First-principles data

Br (bromine) in P21/c was studied in SevenNet-l3i5+D3(BJ) (machine-learned potential) (remark: doubtful: it relaxed to a cell whose proportions differ from the given one's by over 8%), where its bulk modulus equals 16 GPa. When Br2 (solid, Cmce) is measured, the bulk modulus is 13.3 GPa (pressure derivative assumed 5.2, diamond-anvil XRD).
Cd3MgS2Te2 in Pmm2 was studied in DFT-PBEsol, where its harmonic average of the effective mass of holes over crystal directions equals 0.255 m0.
Within EAM (force field), CoPt2Ni5 in I4/mmm is found to have an atomic volume of 12 Å3/atom.
Y4PSb3 in Cmmm was studied in SCAN+rVV10, where its calculated electronic band gap equals 0.0 eV.
SrAu2Sn2 in P4/nmm was studied in TPSS (remark: doubtful), where its N(E) within ~0.2 eV of E_F equals 0.446 states/eV per atom.
Within DFT-PBEsol, ZrCrSb in Pnma is found to have a bulk modulus of 123 GPa.
Within HSE06+D3, C8H12Cl4N4O2V2 in P-1 (external pressure of 2 GPa) is found to have a maximum spin magnetic moment on a single atom of 1.041 Bohr magnetons.
Hf2TiTe6 in C2/m (+2% biaxial strain in the (100) plane, other dimensions held) was studied in HSE06+D3(BJ), where its N(E) within ~0.2 eV of E_F equals 0.115 states/eV per atom.